1. α-Al$_{2}$O$_{3}$, germanium incorporated on the aluminum sublattice next to an aluminum monovacancy (GeAl–VAl), charge 0, spin 1, about C1 symmetry, nucleus: O with 3 Al at 1.77 to 1.85 Å, 3.11 Å from the atom with the most spin: HSE06 hybrid DFT (remark: the ground state is unsure) ¹⁷O HFC principal value A$_{ii}$ (lowest in magnitude) -0.90 MHz, principal component of A(¹⁷O) with the second-largest magnitude -1.42 MHz, largest-magnitude principal value of the ¹⁷O hyperfine tensor -14.9 MHz, core-polarisation term of the isotropic ¹⁷O HFCC 3.82 MHz
2. monoclinic HfO2 in P21/c, interstitial Ni, charge +3, spin 1/2, about C1 symmetry, nucleus: O with 4 Hf at 2.15 to 2.34 Å and 1 Ni at 2.42 Å, 2.42 Å from the atom with the most spin: HSE06 hybrid DFT ¹⁷O HFC principal value A$_{ii}$ (lowest in magnitude) -13.4 MHz, principal component of A(¹⁷O) with the second-largest magnitude -13.6 MHz, largest-magnitude principal value of the ¹⁷O hyperfine tensor -57.9 MHz, core-polarisation term of the isotropic ¹⁷O HFCC 12.0 MHz
3. InGaZnO4 in P2/m, Li on Zn's site next to interstitial H, Ga and Zn ordered in rows, charge +1, spin 1/2, about C1 symmetry, nucleus: O with 2 Ga at 1.97 to 1.98 Å and 1 Li at 2.01 Å, with the most spin: HSE06 hybrid DFT ¹⁷O HFC principal value A$_{ii}$ (lowest in magnitude) 68.0 MHz, principal component of A(¹⁷O) with the second-largest magnitude 70.0 MHz, largest-magnitude principal value of the ¹⁷O hyperfine tensor -295 MHz, core-polarisation term of the isotropic ¹⁷O HFCC 104 MHz
4. rutile TiO2 in P42/mnm, F on O's site, charge 0, spin 1/2, about Cs symmetry, nucleus: O with 3 Ti at 1.88 to 1.98 Å, 1.98 Å from the atom with the most spin: HSE06 hybrid DFT ¹⁷O HFC principal value A$_{ii}$ (lowest in magnitude) -0.24 MHz, principal component of A(¹⁷O) with the second-largest magnitude 9.91 MHz, largest-magnitude principal value of the ¹⁷O hyperfine tensor 11.8 MHz, core-polarisation term of the isotropic ¹⁷O HFCC -1.08 MHz
5. m-ZrO$_{2}$, nitrogen at an interstitial site (N$_{\mathrm{i}}$), charge +2, spin 1/2, about C1 symmetry, nucleus: O with 1 N at 1.36 Å and 3 Zr at 2.26 to 2.44 Å, 1.36 Å from the atom with the most spin: HSE06 hybrid DFT ¹⁷O HFC principal value A$_{ii}$ (lowest in magnitude) 6.82 MHz, principal component of A(¹⁷O) with the second-largest magnitude 9.30 MHz, largest-magnitude principal value of the ¹⁷O hyperfine tensor -60.0 MHz, core-polarisation term of the isotropic ¹⁷O HFCC 16.3 MHz
6. alpha-quartz SiO2 in P3221, Ir on Si's site, charge +2, spin 1/2, about C2 symmetry, nucleus: O with 1 Si at 1.74 Å and 1 Ir at 1.77 Å, 1.77 Å from the atom with the most spin, mean of 2 alike: HSE06 hybrid DFT ¹⁷O HFC principal value A$_{ii}$ (lowest in magnitude) 10.8 MHz, principal component of A(¹⁷O) with the second-largest magnitude 15.5 MHz, largest-magnitude principal value of the ¹⁷O hyperfine tensor -57.0 MHz, core-polarisation term of the isotropic ¹⁷O HFCC 17.1 MHz
7. HfZrO4 in Pc, F on O's site, polar orthorhombic phase, Hf and Zr in alternate (001) planes, charge 0, spin 1/2, on the O site with 1 Hf and 2 Zr at a mean 2.11 Å, about C1 symmetry, nucleus: O with 2 Zr at 2.01 to 2.21 Å and 1 Hf at 2.09 Å, 2.21 Å from the atom with the most spin: HSE06 hybrid DFT ¹⁷O HFC principal value A$_{ii}$ (lowest in magnitude) -0.13 MHz, principal component of A(¹⁷O) with the second-largest magnitude 0.32 MHz, largest-magnitude principal value of the ¹⁷O hyperfine tensor -11.1 MHz, core-polarisation term of the isotropic ¹⁷O HFCC 2.11 MHz
8. tetragonal SrTiO3 in I4/mcm, vacancy of Ti, charge -3, spin 1/2, about C1 symmetry, nucleus: O with 2 Ti at 1.97 to 2.07 Å and 3 Sr at 2.70 to 2.80 Å, 2.33 Å from the atom with the most spin: HSE06 hybrid DFT (remark: this charge is never the stable one; some of the distortion may be the host's own) ¹⁷O HFC principal value A$_{ii}$ (lowest in magnitude) -4.69 MHz, principal component of A(¹⁷O) with the second-largest magnitude -5.60 MHz, largest-magnitude principal value of the ¹⁷O hyperfine tensor -138 MHz, core-polarisation term of the isotropic ¹⁷O HFCC 38.5 MHz
9. beta-Ga$_{2}$O$_{3}$, nitrogen incorporated on the oxygen sublattice next to an oxygen monovacancy (NO–VO), charge +2, spin 1/2, on the O site with 4 Ga at a mean 2.01 Å and the O site with 3 Ga at a mean 1.87 Å, about C1 symmetry, nucleus: O with 3 Ga at 1.82 to 1.99 Å, 2.57 Å from the atom with the most spin: HSE06 hybrid DFT ¹⁷O HFC principal value A$_{ii}$ (lowest in magnitude) -27.4 MHz, principal component of A(¹⁷O) with the second-largest magnitude -27.6 MHz, largest-magnitude principal value of the ¹⁷O hyperfine tensor -58.0 MHz, core-polarisation term of the isotropic ¹⁷O HFCC 7.99 MHz
10. zincite (ZnO), phosphorus incorporated on the oxygen sublattice (PO), charge 0, spin 1/2, about C1 symmetry, nucleus: O with 4 Zn at 1.96 to 1.98 Å, 3.29 Å from the atom with the most spin: HSE06 hybrid DFT ¹⁷O HFC principal value A$_{ii}$ (lowest in magnitude) -5.16 MHz, principal component of A(¹⁷O) with the second-largest magnitude -5.34 MHz, largest-magnitude principal value of the ¹⁷O hyperfine tensor -18.5 MHz, core-polarisation term of the isotropic ¹⁷O HFCC 3.57 MHz
11. zircon (ZrSiO$_{4}$), silicon monovacancy (VSi), charge -3, spin 1/2, about Cs symmetry, nucleus: O with 2 Zr at 1.91 to 1.98 Å, 2.62 Å from the atom with the most spin: HSE06 hybrid DFT (remark: this charge is never the stable one) ¹⁷O HFC principal value A$_{ii}$ (lowest in magnitude) -3.61 MHz, principal component of A(¹⁷O) with the second-largest magnitude -4.04 MHz, largest-magnitude principal value of the ¹⁷O hyperfine tensor -12.9 MHz, core-polarisation term of the isotropic ¹⁷O HFCC 2.07 MHz
12. rutile SnO$_{2}$, carbon incorporated on the oxygen sublattice (CO), charge -1, spin 1/2, about C2v symmetry, nucleus: O with 3 Sn at 2.07 Å, 3.42 Å from the atom with the most spin, mean of 2 alike: HSE06 hybrid DFT ¹⁷O HFC principal value A$_{ii}$ (lowest in magnitude) -0.67 MHz, principal component of A(¹⁷O) with the second-largest magnitude -0.75 MHz, largest-magnitude principal value of the ¹⁷O hyperfine tensor -4.36 MHz, core-polarisation term of the isotropic ¹⁷O HFCC 0.77 MHz